First-principles data

According to PBEsol, tetragonal LiGaS2 in No. 115 (remark: without LO-TO splitting) has a top zone-centre optical mode of 408 cm⁻¹.
At the PBEsol level, Nb2NiPt3 in C2 shows a calculated density of 15.40 g cm⁻³, a mean nearest-neighbour distance of 2.739 Å, a lattice constant a of 4.778 Å, a lattice parameter b of 8.322 Å, a lattice parameter c of 4.769 Å and a conventional unit cell angle β of 109.4 °.
At the r2SCAN+rVV10 level, cubic MgZrIrTl in No. 216 shows a formation enthalpy of -0.34 eV per atom.
According to r²SCAN, orthorhombic Lu2S2Te in No. 71 has a static dielectric constant ε0 of 13.9.
According to PBEsol, tetragonal Cd2SnSiAs4 in No. 121 (+3.6% uniaxial strain parallel to [100]) has a near-Fermi-level density of states (DOS, window half-width ≈ 0.2 eV) of 0.107 states/eV per atom, a strain-induced change in total energy of 4.613 meV atom⁻¹ and a uniaxial normal stress (compression negative) of 1.661 GPa.
According to HSE06, orthorhombic MgPbSe2 in No. 31 has a calculated density of 5.903 g cm⁻³, a mean nearest-neighbour distance of 2.739 Å, a lattice constant a of 3.976 Å, a lattice parameter b of 10.27 Å, a lattice parameter c of 5.366 Å and an average distance from the Pb site to its 4 nearest neighbors of 2.992 Å.
Experiment gives unstrained AgInO2 (R-3m) a band gap of 2.0 eV. According to HSE06, delafossite AgInO2 (-2% uniaxial strain parallel to [11-20]) has a computed Eg of 1.61 eV.
According to HSE06, tetragonal LiCd2InSe4 in No. 121 has a maximum phonon frequency at Γ (simulation cell) of 319.3 cm⁻¹.
According to PBEsol, monoclinic BeCdSe2 in No. 8 (ε_biax = -2.25% in the (010) plane) has a mean atomic volume of 21.2 A^3/atom.
According to r²SCAN, orthorhombic Ti2W in No. 63 has a mean atomic volume of 16.5 A^3/atom.
According to PBEsol, trigonal Al3N2As in No. 156 (in the unit cell of Ga3N2As) has a mean nearest-neighbour distance of 2.043 Å and an avg. 1NN shell distance (Al site) of 2.084 Å.
At the r²SCAN level, trigonal MgCd2S3 in No. 164 (remark: without LO-TO splitting) shows a top zone-centre optical mode of 323 cm⁻¹.
According to HSE06, Cd2Hg3STe4 in Cm has a formation enthalpy of -0.40 eV per atom.
According to LDA, orthorhombic HfGe3O8 in No. 65 has a mean atomic volume of 10.0 A^3/atom.
According to PET-OMAD-S (machine-learned potential), trigonal In2Al4P3As3 in No. 156 (ε_biax = -2% in the (0001) plane) has a strain-induced change in total energy of 8.547 meV atom⁻¹ and an average of the two in-plane principal stresses (tension taken as positive) of -3.026 GPa.
According to r²SCAN, FeNbO4 in F222 has a formation enthalpy of -2.36 eV per atom.
At the DD-r2SCANH level, trigonal GaAl2P3 in No. 157 shows a computed Eg of 2.63 eV.
According to MACE-MPA-0 (machine-learned potential), rhombohedral Na2MnSnI6 in No. 146 has a lowest zone-center optical phonon frequency (negative if imaginary) of 35.23 cm⁻¹.
At the r²SCAN level, tetragonal Hf2Au3Li in No. 99 (in the unit cell of Hf2Au3Cu) shows a mean nearest-neighbour distance of 2.787 Å and an average distance from the Li site to its 10 nearest neighbors of 2.832 Å.
At the r²SCAN level, orthorhombic Ag2AsS3 in No. 44 (ε_biax = -3% in the (100) plane) shows an average of the two in-plane principal stresses (tension taken as positive) of -2.475 GPa.
According to PET-OMat-S (machine-learned potential), AgCoIn2Bi2 in F222 (remark: without LO-TO splitting) has a top zone-centre optical mode of 148 cm⁻¹.
At the PBEsol level, rhombohedral SrMoF6 in No. 148 shows an elastic stiffness constant C13 of 39.55 GPa, an elastic stiffness constant C33 of 51.14 GPa, an elastic stiffness constant C44 of 41.69 GPa, a largest atomic spin magnetic moment of 1.234 μB, a ν_VRH of 0.317 and a vL (polycrystal) of 4.696 km s⁻¹.
At the HSE06 level, HfTiNbSn in P4mm shows a K0 of 132 GPa.
According to TASK, tetragonal LaYCu2O2Te2 in No. 99 (remark: doubtful) has an effective mass of electrons of 0.45 m_0.